Q: What does mBEEF give for a neutral O vacancy (site 2 of 4) in ZnSnO3 (space group Pnc2, orthorhombic) (40-site supercell, all Δμ = 0 relative to the elemental phases) (remark: doubtful: it includes the strain energy of another functional's geometry)?
A: The formation enthalpy is 3.64 eV.

Task: estimate the DFT-r2SCAN result for a substitutional Pd impurity at the Ta site in WC-type TaN (1 out of 18).
Answer: cell parameter a 2.945 Å, unit-cell parameter c 2.875 Å, average bond length at the dopant site (6 nearest neighbors) 2.384 Å and relative change in volume per atom 0.306 %

Task: estimate the DFT-HSE06 result for the (101) surface of AgCu9 (space group P4/mmm) (10.2 Å film).
Answer: work function Φ 4.26 eV

Q: What does DFT-PBEsol give for Co5BSi2(101) surface (space group I4/mcm, tetragonal) (thickness t = 7.7 Å)?
A: The work function Φ is 4.86 eV.

Q: What does DFT (LDA) give for a 2D slab of alpha-TiCl3 (space group R-3, rhombohedral) (1 monolayer)?
A: The work function Φ is 5.36 eV.

Q: What does DFT-r2SCAN give for Hf5NbB4 (space group P4/m)?
A: The volume per atom is 14.2 Å^3/atom.

Q: What does r2SCAN+rVV10 give for TlInZrBr6 (space group R3, rhombohedral)?
A: The hole eff. mass (directional harmonic avg.) is 2.104 m_0 and the energy relative to the composition-weighted average of Tl2ZrBr6 and In2ZrBr6 in their R-3 forms is 0.090 meV atom⁻¹.

Task: estimate the r2SCAN+SOC result for HfRh2Al5(100) surface (space group I4/mmm, tetragonal) (thickness t = 10.1 Å).
Answer: work function Φ 4.59 eV